DFT results

## the aqueous oxidation of the Al-N bond of AlCl2(H2O)-NH2 (a cluster model of AlN) by H2O2, 3 further explicit waters, etchant at 1 mol/L, multistep oxidation
r2SCAN-D4/SMD//B3LYP-D4 results
remark: this method missed its lab check; the change with temperature is unreliable; B3LYP-D4 and ωB97M-V disagree, so the saddle may be misplaced; the metal has fewer neighbors than in many solids, so may react far more easily than its film; the metal may hold too few waters; ωB97M-V's barriers on metals are below measured ones
log10 of the Eyring rate per bond in s⁻¹ (80 °C, 1 mol/L of etchant): -5.0

## HCOOH adsorbed on an amorphous HfO2 surface carrying 6.7 F per nm², coverage 0.84 per nm², reacted: split into CHO2 (on Hf) and H (on O), 1 O-H bond opened
ωB97M-V//r2SCAN+rVV10 results
remark: not checked against measurements; one small patch, and a learned potential made the glass; the surface is metastable, as it has a lower form; other products may be lower
reactive adsorption energy from the gas (negative if exothermic): -1.84 eV

## Co(CH2CHCH2)(CO)3 adsorbed on Co/Si-terminated CoSi(100) precovered with 14.1 Si per nm², 1.56 nm² cell
optB88-vdW//rev-vdW-DF2 results
remark: the same calculation in rev-vdW-DF2 missed its lab check on clean surfaces; the surface itself rearranges; an adsorbed state may be short-lived
change in adsorption energy from the clean surface (positive if weaker): 0.94 eV

## Hf0.5Zr0.5O2:(Y,P) in the polar Pca2₁ phase, on 6.25% and 6.25% of cation sites respectively, zero pressure, single Hf14Zr14Y2P2O64 SQS realization, uniform (no nucleation or domain walls) switching through the tetragonal phase
HSE06 on r2SCAN+rVV10 geometries results
remark: not checked against measurements; the band's highest image may be no saddle; the tetragonal structure is distorted; the reversed state isn't stable
barrier to reach the tetragonal phase: 33.3 meV per formula unit

## trigonal Pd2Al3 (P-3m1, #164), isolated 1.03 nm thick (0001) slab, 10 atomic layers, Al termination top and bottom, bulk-truncated d12(Al–Pd) = 1.02 Å
DFT (r2SCAN) results
remark: not checked against measurements
excess energy over the bulk crystal (0 K): 0.304 eV/atom
excess energy per nominal surface area (0 K): 1.58 J/m²

## reactant complex of the gas-phase protolysis ScCp2Cl + CH3OH → Sc(CH3O)Cp2 + HCl, 2S+1 = 1
PW6B95-D3(BJ)//ωB97X-D3(BJ) results
remark: not checked against measurements
enthalpy at 298 K relative to the separated reactants: -77.9 kJ/mol

## amorphous mixed oxide of indium, gallium and zinc in the atomic proportions 2:1:3, O atom (neighbours In at 2.13 Å (which has 5 O), In at 2.16 Å (5 O), In at 2.23 Å (6 O), In at 2.27 Å (6 O); 2.84 Å from the defect) at an O vacancy (charge 0; the missing O was bonded to 1 In, 1 Ga and 1 Zn; nearest metals Ga at 1.7 Å, Zn at 1.7 Å, In at 2.2 Å, In at 3.0 Å and Zn at 3.3 Å)
DFT (r2SCAN) results
remark: not checked against measurements; a learned potential made the glass; with the core hole its sign may differ
initial-state O 1s binding-energy shift (relative to its element's mean in the defect-free film): 0.28 eV
initial-state O 1s binding-energy shift (relative to the same atom without the defect): 0.26 eV

## In-Zn-O in the amorphous phase (In:Zn at. ratio 2:1), Zn atom (bonded to 4 O; to 5 O without the defect; 2.46 Å from the defect) at an O vacancy holding two H (charge 0; as two H on metals; the missing O was bonded to 3 In and 1 Zn; nearest metals In at 2.0 Å, In at 2.1 Å, In at 2.4 Å, Zn at 2.7 Å and In at 3.3 Å)
HSE06 on r2SCAN geometries results
remark: such values missed their lab check; a learned potential made the glass
quadrupole coupling C_Q of ⁶⁷Zn: 30.7 MHz

## amorphous InGaZnO4 loaded with 12.0 nm⁻² HCl, starting from the bare surface, recoil ejection of Ga(OH2) from the surface, E_recoil = 20.41 eV applied to Ga(OH2) as a whole along the outward surface normal, 4 Ga-O surface bonds, Ga 6.90 Å below the topmost atom, 1.16 nm² cell, 0 K, single trajectory, desorbing fragment = kicked atoms and any ligands dragged along, minus those lost
r2SCAN molecular dynamics results
remark: may be off, as the trajectory didn't conserve energy well; a learned potential made the glass
rise of the departing fragment (at 8 fs): 0.53 Å
rise of the departing fragment (at 16.69 fs): 1.04 Å
rise of the departing fragment (at 25.59 fs): 1.50 Å
rise of the departing fragment (at 36.77 fs): 2.00 Å
rise of the departing fragment (at 50.63 fs): 2.55 Å
rise of the departing fragment (at 63.56 fs): 3.01 Å

## In-Ga-O in the amorphous phase (In:Ga at. ratio 2:1), Ga atom (bonded to 5 O; 3.83 Å from the defect) (the higher in coupling of 2 such) at interstitial H (charge -1; as H on metal; nearest metals Ga at 1.8 Å, In at 1.9 Å, Ga at 2.5 Å, Ga at 2.9 Å and Ga at 3.1 Å)
HSE06 on r2SCAN geometries results
remark: such values missed their lab check; a learned potential made the glass; usually not the lowest form at this charge
quadrupole coupling C_Q of ⁷¹Ga: 21.1 MHz

## hydroxyl-terminated α-Al2O3(0001) at a bridging OH coverage of 15.3 nm⁻², C atom (in a molecule with no bond to the surface; bonded to H, 2 C and Ru; C-C 1.41 to 1.42 Å, C-Ru 2.21 Å; one of 6 alike) of intact adsorbed (benzene)(1,3-cyclohexadiene)ruthenium, θ = 0.73 nm⁻²
r2SCAN ΔSCF on r2SCAN+rVV10 geometries results
remark: its lab check passed, but had no case like this
core-level C 1s binding energy (from the vacuum level of the adsorbate-free surface, calibrated to one measured line): 289.42 eV

## In-Zn-O in the amorphous phase (In:Zn at. ratio 5:1), O atom (neighbours In at 2.15 Å (which has 6 O), In at 2.16 Å (5 O), In at 2.18 Å (6 O), In at 2.31 Å (5 O); 2.44 Å from the defect) at an O vacancy holding one H (charge +1; as H on metal; the missing O was bonded to 4 In; nearest metals In at 2.1 Å, In at 2.2 Å, In at 2.2 Å, In at 2.4 Å and In at 3.8 Å)
LAK on r2SCAN geometries results
remark: such values missed their lab check; a learned potential made the glass; includes a lasting rearrangement of the glass
quadrupole coupling C_Q of ¹⁷O: 2.19 MHz
field-gradient asymmetry η: 0.36